{"formula": "Ta2NiGe", "sg": "P21/m, monoclinic", "case": "(010) surface, film 7.2 angstroms in thickness", "xc": "HISS+SOC", "remark": "doubtful: it includes the strain energy of another functional's geometry", "specific surface energy [J/m^2]": 2.86}
{"formula": "Y2Hf2N3", "sg": "C2/m, monoclinic", "case": "(001) surface, film 10.9 angstroms in thickness", "xc": "HSE06", "remark": "doubtful: it includes the strain energy of another functional's geometry", "specific surface energy [J/m^2]": 1.78}
{"formula": "ZrNbCAs", "sg": "P-3m1", "case": "(11-20) surface, 6.7 Å film", "xc": "r2SCAN", "specific surface energy [J/m^2]": 2.26}
{"formula": "AgTlI2", "sg": "I4/mcm, tetragonal", "case": "(101) surface, film 11.1 angstroms in thickness", "xc": "HSE06", "specific surface energy [J/m^2]": 0.08}